DFT results

formula; symmetry; method; DOS at the Fermi level [per eV per atom]
NbRu₂Si; P4/mmm, tetragonal; r²SCAN; 0.64
BaRuGe2; P21/m; r²SCAN; 0.51
V5Cr4Al; P4/mmm; r²SCAN; 0.84
FeIn2TeO8; Cmmm; r2SCAN+U; 0.11
TiCrAlC; P63mc; r²SCAN; 0.42
InBi₃Te₄; Pm, monoclinic; r2SCAN+rVV10; 0.15
Ge3SbTe6; P21/m; r2SCAN+rVV10; 0.24
Au₅Pt₂Ba₁₂; C2/m, monoclinic; r²SCAN; 0.76